First-principles data

## amorphous InGaZnO$_{4}$, In atom (with a share of the trapped electrons; neighbours O at 2.10, 2.12 and 2.15 Å; nearest metal Ga at 3.12 Å; 1.69 Å from the defect) at an O vacancy (charge 0; the missing O was bonded to 3 In and 1 Ga; nearest metals In at 1.7 Å, In at 2.2 Å, Ga at 2.2 Å, In at 2.3 Å and Ga at 3.5 Å)
r2SCAN ΔSCF results
remark: not checked against measurements; a learned potential made the glass; it may ionize in a larger cell
core-level In 3d binding-energy shift (relative to its element's mean in the defect-free film): -0.80 eV